First-principles data

r²SCAN, averaged at 300 K, over all directions run on BeGeO3 [No. 185] finished: avg. m_h* = 4.33 m0
r²SCAN+rVV10, without spin-orbit coupling, averaged at 300 K, over all directions run on Mo3Cd3Sr4Ba2O18 [No. 147] finished: avg. m_h* = 1.33 m0